First-principles data

r2SCAN+rVV10 run on Sb-substituted anatase TiO2 with 4 of the Ti atoms replaced and 1 removed in every 16 formula units, lowest arrangement found, stress-free, space group P1 (remark: not checked against measurements) finished: mean titanium–ligand distance = 1.940 Å, smallest nearest-neighbor distance around Ti = 1.743 Å, ECoN(Ti) = 5.7, maximum displacement of titanium atoms from their ideal sites = 0.22 Å, mean antimony–ligand distance = 1.971 Å, smallest nearest-neighbor distance around Sb = 1.901 Å
r2SCAN molecular dynamics run on chlorine-terminated germanium (111) surface with one Cl on each topmost atom, recoil ejection of GeCl from the surface, kick along the outward normal to the group GeCl as a whole, which has 3 Ge-Ge bonds to the surface and whose Ge lies 2.16 Å below the highest atom, 1.25 nm² cell at 0 K (remark: not checked against measurements) finished: estimated residual outward kinetic energy of GeCl after escape, for a recoil energy of 5.81 eV = 0.02 eV, estimated residual outward kinetic energy of GeCl after escape, for a recoil energy of 6.13 eV = 0.37 eV, estimated residual outward kinetic energy of GeCl after escape, for a recoil energy of 6.958 eV = 1.26 eV
BEEF-vdW on rev-vdW-DF2 geometries run on clean RuO2(110) surface, ordered monolayer of C6H6O (R-OH → RO* + H*, R = phenyl, H* on a surface anion), 3.4 molecules per nm², 2 per cell (remark: not checked against measurements; r2SCAN+rVV10's magnetism here may be an artefact) finished: work function of the bare surface = 5.79 eV
rev-vdW-DF2 run on clean ZrN(100) surface, ordered monolayer of the phosphonic acid C8H19O3P (R-PO(OH)2 → RPO3H* + ½ H2, R = octyl), 3.82 molecules per nm², 2 per cell (remark: this kind of calculation missed its lab check) finished: monolayer thickness d between the uppermost atoms of the uncoated substrate and of the molecules, neglecting H = 10.1 Å
r2SCAN+rVV10 run on β-Si3N4(0001) precovered with 6.0 F nm⁻² and 6.0 NH nm⁻², with a further 2.7 HF nm⁻² adsorbed, removal of one surface atom as NH3(g), 1.50 nm² cell (remark: not checked against measurements; a rebuilt layer, which a real surface needn't reach; an upper bound) finished: removal energy at the easiest site found, with any ligands taken from the surface = 1.19 eV
transition-state theory on HSE06-D3(BJ)//r2SCAN+rVV10 with a ωB97M-V cluster correction run on Si0.5Ge0.5(100):OH,H with OH bonded to each dimer Si and H to each dimer Ge, on alternate sides of the row, reaction O-H* + WF6 → O-WF5* + HF (first ligand exchange), 1.22 nm² cell (remark: r2SCAN+rVV10 missed its lab check on barriers; one random arrangement of the alloy) finished: log10 of the rate constant in s⁻¹ from the adsorbed state at 300 °C = 7.3, log10 of the rate constant in s⁻¹ from the adsorbed state at 400 °C = 8.2
r2SCAN with half a core hole run on amorphous In-Ga-Zn oxide (In:Ga:Zn = 2:3:1), O atom (neighbours In at 2.02 Å (which has 4 O), In at 2.08 Å (6 O), In at 2.18 Å (6 O)), defect-free, quenched sample 4, 1 eV broadening, energy scale calibrated to ZnO's measured peak (remark: not checked against measurements; a learned potential made the glass) finished: O K-edge XANES peak height (absolute cross section, peak 1 of 4) = 1.12 Mb, O K-edge XAS peak cross-section (peak 2 of 4) = 0.87 Mb, oxygen K-edge X-ray absorption cross section at peak 3 of 4 = 0.66 Mb, σ_peak (O K-edge, peak 4 of 4) = 0.55 Mb
HSE06-D3(BJ)//r2SCAN+rVV10 run on fluorinated monoclinic ZrO2(-111), with 18.0 F per nm², reaction Zr(C2H5)3* + F* + C2H6(g) → Zr(C2H5)4* + HF(g) at a top Zr atom (originally bonded to 6 F; already out on the surface, 6.4 Å from its lattice site), in a rebuilt form of the surface, 1.33 nm² cell (remark: not checked against measurements; includes a rearrangement of the surface; the surface has many rebuilt forms, and lower ones may exist; the surface is metastable, as it has a lower form) finished: reaction energy of the ligand's uptake = 2.82 eV
r2SCAN on r2SCAN+rVV10 geometries run on hydroxylated (0001) surface of α-Al2O3 with a bridging OH density of 15.3 nm⁻², adsorbed product of the step O-AlMe2* → O-Al(CH2)* + CH4 (earlier: AlMe3 monomer binds at O-H and loses Me as CH4), coverage 0.73 per nm² (remark: the product may have lower forms) finished: adsorbate-induced VL shift vs. the surface before adsorption = 1.47 eV
r2SCAN+rVV10 run on polar orthorhombic (Pca21) HfO2 with Sc on 12.5% of the cation sites and compensating vacancies on 3.12% of the O sites, (001) film at +2% biaxial strain, one quasi-random Hf28Sc4O62 cell finished: average polar anion displacement relative to the fluorite structure = 0.269 Å
GGA-PBEsol run on V at the Cu Σ11 (113) symmetric tilt GB with [1-10] tilt axis (fcc), one solute atom per 0.85 nm² (remark: only its sign in r2SCAN was checked against measurements) finished: change in ideal work of separation per segregant atom, Rice-Wang thermodynamic model, segregant at its most favourable site on either fracture surface (negative if embrittling) = -0.06 eV
r2SCAN+rVV10 run on H/Ge(110), neutral Pb atom on Ge's site, 1.36 nm² cell (remark: this method missed its lab check) finished: surface segregation energy from the 6th atomic layer, negative if favorable = 0.13 eV, segregation energy, 6th atomic layer → 2nd atomic layer (negative = favourable) = -0.08 eV, ΔE_seg from layer 6 to layer 3, negative when the atom prefers layer 3 = -0.02 eV, fourth-layer segregation energy, referenced to the sixth layer, negative if favourable = -0.01 eV